hybrid DFT (HSE06) predicts that cubic CsSbXeCl<sub>6</sub> (No. 216) has a calculated smallest direct gap of 3.35 eV.